We ran PBEsol+D3(BJ) on the point defect Vac_Sn⁰ in SnGeO4 [Cmmm, #65] (24-atom cell, chemical potentials of the pure elements) (remark: doubtful: it includes the strain energy of another functional's geometry) and found that its E_form is 11.80 eV.
We ran DFT-PBEsol on the point defect Te_S⁰ in Hg2ZnSTe2 [Imm2, #44] (30-atom cell, chemical potentials of the pure elements) and found that its E_form is 0.21 eV.
We ran DFT-r2SCAN on a neutral Si vacancy (next to 2 Si and 2 Sn) in SnSi2 [Cm] (30-atom cell, Sn-rich) (remark: doubtful: it includes the strain energy of another functional's geometry) and found that its E_form is 3.06 eV.
We ran vdW-DF2 on the point defect F_i⁰ in HInO2 [Pmn2_1, #31] (32-atom cell, chemical potentials of the pure elements) (remark: doubtful: it includes the strain energy of another functional's geometry) and found that its E_form is 1.17 eV.
When the point defect Vac_Se⁰ (site 4 of 10) in Hf2Ta2TiSe10 [P3m1, #156] (45-atom cell, chemical potentials of the pure elements) is calculated with PBE+D3(BJ), the E_form is 3.44 eV.
We ran DFT (LDA) on the point defect Vac_O⁰ (next to 1 Si and 2 Sn) in SnSiO4 [Cmmm, #65] (in-plane biaxial strain of +1.5%, (001)-oriented ({001} in the tetragonal setting), supercell size 24 atoms, elemental reference states) (remark: doubtful: it includes the strain energy of another functional's geometry) and found that its E_form is 4.03 eV.
We ran revTPSS on a neutral Ru vacancy in B2 TiRu [Pm-3m] (32-atom cell, Ti-rich) (remark: doubtful: it includes the strain energy of another functional's geometry) and found that its E_form is 1.68 eV.
When the point defect O_i⁰ in ZnIn2Se4 [I-4, #82] (-1% biaxial (001) strain, 35-atom supercell, elemental reference states) is calculated with DFT-r2SCAN (remark: doubtful: it includes the strain energy of another functional's geometry), the E_form is -0.13 eV.
We ran MACE-MPA-0 (machine-learned potential) on a neutral Pt vacancy in LaPt4In [F-43m] (24-atom cell, from the pure elements) and found that its E_form is 1.71 eV.
We ran DFT-PBE on a neutral In vacancy in Ag2InGaS4 [I-4] (32-atom cell, from the pure elements) and found that its E_form is 4.00 eV.
We ran MACE-MPA-0 (machine-learned potential) on the point defect Vac_C⁰ in rocksalt TaC [Fm-3m, #225] (Ta-rich limit, 32-atom supercell) and found that its E_form is -1.05 eV.
When the point defect Vac_S⁰ (site 1 of 4) in W3MoS4Te4 [Pm, #6] (24-atom cell, chemical potentials of the pure elements) is calculated with DFT-PBEsol (remark: doubtful: it includes the strain energy of another functional's geometry), the E_form is 2.57 eV.
We ran PET-OMat-S (machine-learned potential) on the point defect Vac_Zn⁰ (site 1 of 4) in MgCdZn4O6 [P3m1, #156] (36-atom cell, chemical potentials of the pure elements) and found that its E_form is 5.06 eV.
We ran r²SCAN+D4 on a neutral Sb vacancy (site 4 of 4) in InGa5As2Sb4 [P3m1] (36-atom cell, from the pure elements) (remark: doubtful: it includes the strain energy of another functional's geometry) and found that its E_form is 3.25 eV.
When the point defect Au_Ag⁰ in Au3AgIn [P3m1, #156] (30-atom cell, chemical potentials of the pure elements) is calculated with PET-OMAD-S (machine-learned potential), the E_form is 0.01 eV.
We ran PET-MAD-S 1.6 (machine-learned potential) on the point defect Vac_Se⁰ (site 1 of 3) in WMoSe3Te [P3m1, #156] (24-atom cell, chemical potentials of the pure elements) (remark: doubtful: it includes the strain energy of another functional's geometry) and found that its E_form is 2.99 eV.